First-principles data

Formula; Space group; observed; Functional; Bulk modulus [GPa]
MoAgAsS; R3m; -; r²SCAN+rVV10; 108
ZrSn2O4; P21/c, monoclinic; -; r²SCAN+rVV10; 41
Ni2O3; R-3c; -; r²SCAN+U; 205
CuRh2Se4; Fd-3m, cubic; -; r2SCAN; 101
thorium monocarbide; R-3m, rhombohedral; ThC (Fm-3m): bulk modulus 109 GPa; r2SCAN; 132
Mg3SbN; R-3m, rhombohedral; -; r2SCAN; 76
V3Mn2Fe; P-3m1, trigonal; -; PBEsol; 265
V2Pd7Te2; Amm2; -; PBEsol; 133
Mn5NiSi6; P21/m, monoclinic; -; r2SCAN; 109
Mg2Hf3Ta2N8H2; R-3m, rhombohedral; -; r2SCAN; 122
MgCrN2; R-3m, rhombohedral; -; r2SCAN; 210
CoMnO2; Pna21, orthorhombic; -; r²SCAN+U; 130
Cs10CrAs14O4I2; P1; -; r²SCAN+rVV10; 12
Li2LaV2O6; P4/mmm, tetragonal; -; r2SCAN; 182
Mg19P2N10Te; P63/mmc, hexagonal; -; r2SCAN; 97
Ca2Cu3O5; Cmmm, orthorhombic; -; r²SCAN+U; 127
thallium gallium diselenide; I-4m2, tetragonal; -; r²SCAN+rVV10; 46
Ag2ZnI4; I-4; -; r2SCAN; 17
Sb2Si3S6; P-1, triclinic; -; r²SCAN+rVV10; 17
CuNiF6; P-1, triclinic; -; r²SCAN+U; 57
Li8Mn3Ti4O15; Cmc21, orthorhombic; -; r²SCAN+U; 109
RbAgPdSe2; P21/m, monoclinic; -; r²SCAN+rVV10; 48
BaNdCuO2(BO3); P4bm, tetragonal; -; r2SCAN; 118
κ-aluminium oxide; -; Al2O3 (phase not stated): bulk modulus 257 GPa (ceramic); r2SCAN; 223